{"formula": "PtSi (platinum monosilicide)", "sg": "Pnma", "case": "Cl_Si defect", "xc": "LAK + defect scattering theory", "remark": "not checked against measurements; the crystal distorts easily, so it may depend on the cell", "Tr(Δρ_0)/(3c) (c → 0) [μΩ cm per at.%]": 51.9}
{"formula": "borophosphosilicate glass with three B and two P to 14 Si (modelled as Si28B6P4O75)", "case": "one Ar atom, at one cell's bottleneck, in a ring of 5 Si, 3 B, 2 P and 10 O atoms, centred 1.95 Å from the nearest atom of the undisturbed glass, closest contact Ar to B 2.56 Å", "xc": "PBE0-D3(BJ) on r2SCAN+rVV10 geometries", "remark": "not checked against measurements; the glass is a bond-switching model", "E_TS − E_gas for permeation (TS: highest point of the easiest path through the glass, gas: free-gas reference state) [eV]": 1.21, "diffusion barrier (highest point on the lowest-barrier path through the glass, relative to the lowest-energy site) [eV]": 1.38}